* hexagonal W2P3 (P-6m2, hexagonal): hybrid DFT (HSE06) ΔEf -0.42 eV/atom